Relaxed structures from a DFT study of interstitial H near the interface of pseudomorphic Al0.5Ga0.5N on GaN(0001)

They can include metastable forms and reference structures, such as a clean host or a free molecule. Learned potentials proposed many of the starting structures, and made any amorphous part.

A periodic cell (Al80Ga240HN320, charge +1), relaxed in HSE06:
641
Lattice="12.7344 11.0283 0 -12.7344 11.0283 0 0 0 25.6158" pbc="T T T"
Ga 3.175 3.672 0.576
N 1.545 4.618 0.614
N -9.555 12.815 0.614
N 0.005 1.842 0.718
N -4.779 4.594 0.679
N -1.59 4.596 0.723
N 4.805 4.613 0.668
N 3.183 7.349 0.719
N 6.361 7.349 0.679
N -6.37 7.351 0.679
N -3.183 7.354 0.723
N -0.002 7.351 0.677
N -11.142 10.111 0.723
N -7.962 10.109 0.677
N -4.776 10.111 0.723
N -1.596 10.109 0.679
N 1.593 10.109 0.723
N 4.772 10.107 0.679
N 7.96 10.11 0.724
N 11.14 10.109 0.679
N -6.371 12.869 0.719
N -3.189 12.866 0.679
N 0 12.867 0.724
N 3.18 12.865 0.679
N 6.368 12.867 0.724
N 9.549 12.865 0.679
N -4.782 15.621 0.679
N -1.591 15.624 0.724
N 1.589 15.622 0.68
N 4.776 15.625 0.724
N -3.184 18.381 0.724
N -0.003 18.379 0.679
N 3.184 18.382 0.723
Ga -3.194 3.673 1.334
Ga -0.005 3.673 1.347
Ga -4.782 6.43 1.334
Ga -1.59 6.438 1.347
Ga 1.585 6.441 1.334
Ga 4.776 6.444 1.349
Ga -9.547 9.19 1.347
Ga -6.371 9.184 1.333
Ga -3.18 9.194 1.347
Ga -0.007 9.192 1.333
Ga 3.187 9.197 1.347
Ga 6.362 9.191 1.333
Ga 9.554 9.193 1.347
Ga -11.148 11.945 1.347
Ga -7.956 11.939 1.334
Ga -4.769 11.949 1.347
Ga -1.597 11.945 1.333
Ga 4.769 11.946 1.333
Ga 11.134 11.943 1.333
Ga 1.596 11.952 1.347
Ga 7.962 11.951 1.347
Ga -6.358 14.701 1.349
Ga -3.187 14.701 1.334
Ga 0.005 14.707 1.347
Ga 3.178 14.702 1.333
Ga 6.37 14.707 1.347
Ga -4.78 17.46 1.334
Ga -1.588 17.464 1.347
Ga 1.586 17.457 1.333
Ga 4.779 17.463 1.347
Ga -0.008 20.212 1.334
H 3.21 3.694 2.544
N -3.186 3.675 3.294
N 0.007 3.681 3.301
N -4.777 6.432 3.294
N -1.589 6.434 3.302
N 1.589 6.427 3.293
N 4.777 6.429 3.303
N -9.55 9.193 3.302
N -6.369 9.19 3.293
N -3.183 9.192 3.302
N -0.002 9.19 3.293
N 3.185 9.186 3.302
N 6.364 9.191 3.293
N 9.552 9.193 3.302
N -7.966 11.95 3.293
N -1.596 11.947 3.294
N 1.593 11.947 3.302
N 4.772 11.945 3.294
N 7.961 11.949 3.302
N 11.145 11.949 3.293
N -11.136 11.953 3.301
N -4.779 11.951 3.302
N -6.371 14.709 3.303
N -3.186 14.703 3.294
N 0.001 14.705 3.302
N 3.181 14.703 3.294
N 6.368 14.705 3.302
N -4.779 17.46 3.295
N -1.591 17.463 3.302
N 1.589 17.461 3.294
N 4.776 17.463 3.302
N -0.003 20.218 3.294
N 3.187 3.679 3.549
Ga -0.002 1.838 3.94
Ga -4.777 4.596 3.935
Ga -1.601 4.596 3.934
Ga -6.367 7.351 3.935
Ga -3.187 7.353 3.932
Ga -0.005 7.36 3.937
Ga 3.182 7.353 3.941
Ga 6.373 7.361 3.938
Ga -11.147 10.102 3.934
Ga -7.956 10.103 3.937
Ga -4.777 10.109 3.933
Ga -1.593 10.112 3.935
Ga 1.59 10.11 3.933
Ga 4.775 10.111 3.936
Ga 7.958 10.111 3.932
Ga 11.142 10.111 3.936
Ga -6.368 12.866 3.941
Ga -3.183 12.867 3.936
Ga -0.002 12.866 3.931
Ga 3.184 12.868 3.935
Ga 6.365 12.866 3.931
Ga 9.551 12.867 3.936
Ga -4.766 15.625 3.938
Ga -1.591 15.623 3.932
Ga 1.592 15.624 3.935
Ga 4.773 15.623 3.931
Ga -3.184 18.381 3.933
Ga 0 18.38 3.935
Ga 3.182 18.378 3.932
Ga 1.539 4.628 4.001
Ga 4.833 4.629 4.007
Ga -9.55 12.806 4.001
N 0.001 1.84 5.896
N -4.776 4.595 5.892
N -1.592 4.594 5.892
N 1.582 4.601 5.934
N 4.786 4.602 5.938
N 3.183 7.349 5.897
N -6.367 7.353 5.892
N -3.184 7.352 5.89
N 0.001 7.353 5.894
N 6.366 7.354 5.894
N -11.145 10.111 5.892
N -7.959 10.111 5.894
N -4.777 10.11 5.891
N -1.593 10.11 5.892
N 1.591 10.108 5.891
N 4.774 10.109 5.892
N 7.958 10.11 5.89
N 11.142 10.11 5.892
N -9.551 12.856 5.933
N -6.371 12.868 5.897
N -3.185 12.867 5.893
N -0.002 12.866 5.89
N 3.183 12.866 5.891
N 6.366 12.866 5.89
N 9.551 12.867 5.892
N -4.776 15.623 5.894
N -1.593 15.623 5.89
N 1.591 15.624 5.891
N 4.774 15.624 5.89
N -3.186 18.38 5.891
N -0.001 18.381 5.892
N 3.182 18.382 5.89
Ga -3.186 3.676 6.528
Ga -0.012 3.673 6.55
Ga -4.776 6.433 6.527
Ga -1.594 6.434 6.529
Ga -9.552 9.189 6.529
Ga -6.366 9.189 6.529
Ga -3.185 9.19 6.527
Ga -0.001 9.193 6.529
Ga 3.182 9.193 6.53
Ga 6.368 9.194 6.529
Ga 9.549 9.19 6.527
Ga -11.152 11.94 6.55
Ga -4.775 11.946 6.53
Ga -1.592 11.948 6.527
Ga 1.591 11.948 6.526
Ga 4.775 11.948 6.526
Ga 7.957 11.948 6.527
Ga 11.14 11.947 6.53
Ga -3.181 14.705 6.529
Ga 0 14.704 6.526
Ga 3.183 14.705 6.526
Ga 6.365 14.704 6.526
Ga -4.775 17.463 6.53
Ga -1.593 17.461 6.527
Ga 1.591 17.462 6.526
Ga 4.774 17.461 6.526
Ga -0.002 20.217 6.528
Ga 3.184 3.677 6.553
Ga 1.589 6.444 6.55
Ga 4.777 6.446 6.552
Ga -7.951 11.94 6.55
Ga -6.356 14.701 6.552
N -3.184 3.677 8.484
N -0.004 3.675 8.501
N 3.183 3.676 8.501
N -4.776 6.433 8.483
N -1.593 6.433 8.488
N 1.591 6.437 8.499
N 4.774 6.437 8.503
N -9.552 9.191 8.488
N -6.368 9.19 8.485
N -3.185 9.19 8.486
N -0.001 9.191 8.485
N 3.182 9.191 8.488
N 6.367 9.191 8.485
N 9.549 9.19 8.486
N -11.147 11.946 8.501
N -7.957 11.946 8.499
N -4.777 11.947 8.488
N -1.593 11.948 8.483
N 1.59 11.947 8.485
N 4.775 11.947 8.483
N 7.958 11.948 8.485
N 11.142 11.948 8.486
N -6.365 14.702 8.503
N -3.184 14.705 8.485
N -0.001 14.704 8.485
N 3.183 14.705 8.482
N 6.366 14.704 8.484
N -4.777 17.462 8.486
N -1.593 17.461 8.485
N 1.591 17.462 8.483
N 4.774 17.462 8.485
N -0.001 20.219 8.485
Ga -0.006 1.836 9.133
Ga -4.777 4.596 9.118
Ga -1.598 4.596 9.128
Ga 1.59 4.597 9.13
Ga 4.775 4.596 9.133
Ga -6.367 7.352 9.118
Ga -3.187 7.352 9.121
Ga -0.003 7.356 9.126
Ga 3.181 7.356 9.134
Ga 6.37 7.356 9.127
Ga -11.146 10.105 9.128
Ga -7.958 10.106 9.125
Ga -4.777 10.108 9.122
Ga -1.592 10.111 9.118
Ga 1.589 10.11 9.122
Ga 4.776 10.111 9.12
Ga 7.957 10.11 9.121
Ga 11.142 10.109 9.12
Ga -9.551 12.865 9.13
Ga -6.366 12.863 9.134
Ga -3.183 12.867 9.12
Ga -0.002 12.866 9.12
Ga 3.183 12.867 9.117
Ga 6.365 12.866 9.12
Ga 9.55 12.867 9.119
Ga -4.771 15.626 9.127
Ga -1.593 15.623 9.121
Ga 1.592 15.624 9.117
Ga 4.773 15.623 9.119
Ga -3.185 18.38 9.121
Ga 0 18.38 9.118
Ga 3.181 18.379 9.121
N -0.004 1.836 11.089
N -4.775 4.596 11.074
N -1.596 4.594 11.086
N 1.592 4.597 11.084
N 4.772 4.594 11.09
N -6.366 7.353 11.074
N -3.188 7.351 11.08
N 0 7.354 11.08
N 3.18 7.352 11.09
N 6.369 7.354 11.081
N -11.146 10.107 11.085
N -7.958 10.109 11.08
N -4.779 10.108 11.081
N -1.591 10.111 11.075
N 1.588 10.108 11.081
N 4.776 10.111 11.076
N 7.955 10.108 11.08
N 11.143 10.111 11.076
N -9.55 12.867 11.084
N -6.37 12.864 11.09
N -3.183 12.868 11.076
N -0.004 12.865 11.079
N 3.184 12.868 11.073
N 6.363 12.865 11.079
N 9.552 12.868 11.076
N -4.774 15.625 11.081
N -1.595 15.622 11.08
N 1.593 15.625 11.073
N 4.771 15.622 11.078
N -3.187 18.379 11.081
N 0.001 18.382 11.074
N 3.18 18.379 11.08
Ga -3.189 3.675 11.72
Ga -0.001 3.677 11.714
Ga 3.18 3.675 11.726
Ga -4.779 6.432 11.717
Ga -1.593 6.435 11.711
Ga 1.587 6.433 11.725
Ga 4.777 6.436 11.714
Ga -9.55 9.189 11.711
Ga -6.37 9.188 11.72
Ga -3.183 9.191 11.707
Ga -0.004 9.19 11.72
Ga 3.184 9.194 11.711
Ga 6.364 9.191 11.72
Ga 9.551 9.191 11.707
Ga -11.143 11.947 11.714
Ga -7.962 11.944 11.725
Ga -4.773 11.947 11.711
Ga -1.595 11.946 11.718
Ga 1.592 11.949 11.706
Ga 4.772 11.947 11.717
Ga 7.959 11.949 11.707
Ga 11.137 11.945 11.722
Ga -6.365 14.706 11.714
Ga -3.186 14.703 11.72
Ga 0.001 14.705 11.706
Ga 3.18 14.703 11.716
Ga 6.367 14.705 11.706
Ga -4.777 17.461 11.722
Ga -1.591 17.462 11.707
Ga 1.588 17.459 11.717
Ga 4.776 17.462 11.706
Ga -0.004 20.216 11.72
N -3.215 3.659 13.686
N 0.029 3.694 13.668
N 3.152 3.659 13.693
N -4.807 6.416 13.684
N 1.56 6.416 13.692
N -1.563 6.451 13.665
N 4.805 6.451 13.668
N -9.521 9.208 13.665
N -6.398 9.173 13.687
N -3.154 9.208 13.661
N -0.031 9.173 13.687
N 3.213 9.209 13.665
N 6.336 9.173 13.687
N 9.58 9.208 13.661
N -7.99 11.93 13.691
N -1.623 11.93 13.684
N 4.744 11.93 13.684
N 11.111 11.93 13.688
N -11.113 11.965 13.668
N -4.746 11.965 13.665
N 1.621 11.966 13.66
N 7.988 11.965 13.661
N -6.338 14.722 13.668
N -3.215 14.687 13.687
N 0.03 14.722 13.66
N 3.152 14.687 13.683
N 6.396 14.722 13.66
N -4.806 17.444 13.689
N 1.56 17.444 13.684
N -1.562 17.479 13.661
N 4.805 17.479 13.66
N -0.031 20.201 13.687
Ga 0.001 1.839 14.283
Al -4.779 4.595 14.265
Ga -1.592 4.597 14.281
Al 1.589 4.595 14.271
Ga 4.777 4.597 14.284
Al -6.37 7.351 14.265
Ga -3.184 7.354 14.279
Al -0.003 7.353 14.268
Ga 3.185 7.355 14.283
Al 6.365 7.353 14.268
Ga -11.142 10.11 14.281
Al -7.961 10.108 14.268
Ga -4.774 10.11 14.279
Al -1.594 10.109 14.265
Ga 1.593 10.113 14.279
Al 4.773 10.11 14.266
Ga 7.961 10.111 14.279
Al 11.14 10.108 14.266
Al -9.553 12.866 14.271
Ga -6.365 12.867 14.283
Al -3.185 12.866 14.266
Ga 0.002 12.868 14.278
Al 3.181 12.866 14.264
Ga 6.368 12.868 14.278
Al 9.547 12.866 14.266
Al -4.777 15.623 14.268
Ga -1.589 15.625 14.278
Al 1.59 15.623 14.264
Ga 4.776 15.625 14.277
Ga -3.181 18.382 14.279
Al -0.002 18.379 14.265
Ga 3.185 18.38 14.278
N 0.028 1.855 16.244
N -4.81 4.577 16.161
N -1.564 4.612 16.24
N 1.559 4.576 16.169
N 4.802 4.612 16.245
N -6.401 7.333 16.161
N -0.033 7.334 16.165
N 6.333 7.334 16.166
N -3.157 7.369 16.237
N 3.211 7.369 16.243
N -11.115 10.126 16.24
N -7.992 10.091 16.165
N -4.747 10.125 16.237
N -1.626 10.091 16.162
N 1.619 10.127 16.237
N 4.742 10.092 16.162
N 7.987 10.126 16.237
N 11.109 10.09 16.162
N -9.584 12.849 16.169
N -3.216 12.848 16.162
N 3.15 12.848 16.161
N 9.516 12.848 16.162
N -6.34 12.883 16.243
N 0.028 12.883 16.236
N 6.395 12.883 16.236
N -4.809 15.605 16.165
N -1.563 15.64 16.237
N 1.559 15.605 16.161
N 4.803 15.64 16.236
N -3.155 18.398 16.237
N -0.033 18.361 16.162
N 3.211 18.396 16.236
Ga -3.196 3.671 16.802
Al 0.003 3.68 16.803
Ga 3.173 3.671 16.809
Ga -4.786 6.428 16.803
Al -1.59 6.437 16.798
Ga 1.581 6.428 16.806
Al 4.78 6.437 16.802
Al -9.547 9.191 16.798
Ga -6.376 9.183 16.802
Al -3.179 9.193 16.799
Ga -0.01 9.188 16.803
Al 3.188 9.197 16.798
Ga 6.357 9.188 16.803
Al 9.555 9.193 16.799
Al -11.138 11.949 16.803
Ga -7.97 11.941 16.806
Al -4.769 11.949 16.798
Ga -1.601 11.943 16.803
Ga 4.765 11.944 16.803
Ga 11.13 11.941 16.802
Al 1.596 11.952 16.799
Al 7.962 11.951 16.799
Al -6.362 14.708 16.802
Ga -3.191 14.699 16.803
Al 0.005 14.708 16.799
Ga 3.173 14.699 16.803
Al 6.37 14.708 16.799
Ga -4.784 17.458 16.802
Al -1.587 17.464 16.799
Ga 1.582 17.455 16.803
Al 4.779 17.463 16.799
Ga -0.011 20.212 16.802
N 0.034 3.698 18.702
N -1.561 6.455 18.693
N 4.81 6.452 18.702
N -9.518 9.207 18.693
N -3.15 9.21 18.694
N 3.217 9.214 18.694
N 9.583 9.21 18.695
N -11.107 11.967 18.702
N -4.739 11.966 18.693
N 1.625 11.969 18.694
N 7.991 11.968 18.694
N -6.335 14.726 18.702
N 0.034 14.724 18.694
N 6.399 14.724 18.694
N -1.559 17.481 18.694
N 4.808 17.48 18.694
N -3.218 3.657 18.762
N 3.151 3.658 18.777
N -4.808 6.415 18.763
N 1.558 6.414 18.771
N -6.398 9.17 18.762
N -0.033 9.175 18.763
N 6.335 9.175 18.763
N -7.993 11.929 18.771
N -1.623 11.93 18.763
N 4.743 11.931 18.763
N 11.107 11.928 18.762
N -3.214 14.686 18.763
N 3.151 14.687 18.763
N -4.806 17.445 18.762
N 1.559 17.442 18.763
N -0.034 20.199 18.763
Ga 0.002 1.84 19.323
Al -4.784 4.592 19.329
Ga -1.591 4.603 19.325
Al 1.585 4.593 19.336
Ga 4.783 4.601 19.333
Al -6.374 7.347 19.329
Ga -3.179 7.358 19.33
Al -0.012 7.353 19.325
Ga 3.191 7.364 19.322
Al 6.366 7.353 19.325
Ga -11.136 10.107 19.325
Al -7.965 10.099 19.325
Ga -4.767 10.112 19.329
Al -1.599 10.108 19.329
Ga 1.598 10.118 19.33
Al 4.77 10.11 19.329
Ga 7.967 10.116 19.33
Al 11.135 10.105 19.329
Al -9.557 12.863 19.336
Ga -6.355 12.868 19.322
Al -3.188 12.863 19.329
Ga 0.008 12.872 19.331
Al 3.177 12.865 19.331
Ga 6.374 12.872 19.331
Al 9.542 12.863 19.329
Al -4.776 15.623 19.325
Ga -1.582 15.628 19.33
Al 1.586 15.62 19.33
Ga 4.782 15.627 19.331
Ga -3.174 18.386 19.33
Al -0.006 18.375 19.33
Ga 3.191 18.381 19.33
N -4.814 4.575 21.223
N 1.559 4.574 21.246
N -6.403 7.329 21.223
N -0.043 7.338 21.218
N 6.338 7.337 21.218
N -7.994 10.081 21.218
N -1.629 10.091 21.223
N 4.741 10.092 21.224
N 11.106 10.088 21.223
N -9.586 12.849 21.246
N -3.218 12.847 21.223
N 3.148 12.847 21.224
N 9.513 12.847 21.223
N -4.804 15.607 21.218
N 1.556 15.603 21.224
N -0.036 18.358 21.224
N 0.023 1.852 21.284
N -1.569 4.616 21.287
N 4.803 4.612 21.316
N -3.156 7.371 21.293
N 3.213 7.379 21.285
N -11.114 10.119 21.287
N -4.746 10.125 21.293
N 1.62 10.13 21.293
N 7.99 10.129 21.293
N -6.331 12.88 21.285
N 0.03 12.885 21.294
N 6.396 12.885 21.294
N -1.56 15.641 21.293
N 4.804 15.64 21.293
N -3.153 18.398 21.294
N 3.213 18.395 21.293
Al -0.015 3.672 21.841
Ga 1.577 6.451 21.837
Al 4.783 6.457 21.84
Al -11.154 11.937 21.841
Ga -7.952 11.927 21.837
Al -6.344 14.7 21.84
Ga -3.201 3.67 21.857
Ga 3.174 3.671 21.859
Ga -4.787 6.426 21.86
Al -1.592 6.439 21.858
Al -9.547 9.188 21.858
Ga -6.375 9.178 21.858
Al -3.179 9.193 21.861
Ga -0.013 9.191 21.858
Al 3.188 9.203 21.859
Ga 6.359 9.191 21.858
Al 9.554 9.193 21.861
Al -4.764 11.947 21.858
Ga -1.6 11.943 21.86
Ga 4.764 11.945 21.86
Ga 11.125 11.938 21.857
Al 1.596 11.954 21.862
Al 7.961 11.952 21.861
Ga -3.188 14.699 21.858
Al 0.006 14.708 21.862
Ga 3.173 14.699 21.861
Al 6.369 14.708 21.862
Ga -4.782 17.458 21.857
Al -1.587 17.463 21.861
Ga 1.581 17.453 21.86
Al 4.779 17.462 21.862
Ga -0.014 20.207 21.857
N 0.004 3.688 23.733
N 4.816 6.486 23.736
N -11.131 11.946 23.733
N -6.302 14.714 23.736
N -3.225 3.656 23.818
N -4.809 6.412 23.82
N 1.549 6.443 23.795
N -1.559 6.454 23.757
N -9.517 9.209 23.757
N -6.397 9.164 23.819
N -3.149 9.211 23.758
N -0.037 9.179 23.819
N 3.218 9.216 23.756
N 6.335 9.179 23.819
N 9.584 9.21 23.758
N -7.973 11.906 23.795
N -1.626 11.93 23.82
N 4.74 11.93 23.82
N 11.104 11.926 23.818
N -4.738 11.966 23.756
N 1.626 11.97 23.758
N 7.992 11.969 23.758
N -3.211 14.684 23.819
N 0.036 14.725 23.758
N 3.149 14.685 23.821
N 6.399 14.725 23.758
N -4.811 17.442 23.82
N 1.557 17.441 23.82
N -1.558 17.48 23.758
N 4.81 17.481 23.758
N -0.04 20.193 23.818
N 3.148 3.656 23.913
Al 1.502 4.642 24.312
Ga 4.875 4.654 24.3
Al -9.556 12.766 24.312
Ga -0.006 1.835 24.378
Al -4.785 4.592 24.395
Ga -1.609 4.601 24.385
Al -6.371 7.345 24.395
Ga -3.183 7.357 24.386
Al -0.016 7.367 24.392
Ga 3.185 7.369 24.38
Al 6.375 7.369 24.394
Ga -11.147 10.092 24.384
Al -7.956 10.089 24.392
Ga -4.769 10.109 24.386
Al -1.599 10.112 24.395
Ga 1.595 10.118 24.386
Al 4.772 10.113 24.395
Ga 7.966 10.118 24.387
Al 11.136 10.104 24.395
Ga -6.353 12.861 24.38
Al -3.184 12.864 24.395
Ga 0.005 12.871 24.387
Al 3.179 12.866 24.396
Ga 6.37 12.871 24.387
Al 9.542 12.864 24.395
Al -4.758 15.623 24.394
Ga -1.581 15.626 24.387
Al 1.589 15.621 24.396
Ga 4.778 15.625 24.387
Ga -3.176 18.385 24.387
Al -0.006 18.373 24.395
Ga 3.188 18.378 24.386
